DFT results

Al6N5P [P3m1] | SCAN | density of states N(E) averaged over approximately E$_F$ ± 0.4 eV 0.055 states/eV per atom
WS2, sheet | PBE0@PBE | calculated smallest direct gap 3.135 eV
GaAs [Fm$\bar{3}$m], in the InAs lattice | DFT-PBEsol | density of states N(E) averaged over approximately E$_F$ ± 0.2 eV 0.721 states/eV per atom | Fermi velocity averaged over the Fermi surface 8.317 10⁵ m/s
In$_2$PCl [P$\bar{6}$m2] | DFT (LDA) | calculated smallest direct gap 0.684 eV